Task: estimate the DFT-r2SCAN result for KNi2Ga9 (0001) (#189) (no spin).
Answer: surface energy 0.76 J/m2

Task: estimate the r²SCAN with the gap of HSE06, with independent particles result for CdI2-type magnesium dibromide.
Answer: highest principal refractive index at 1310 nm 1.87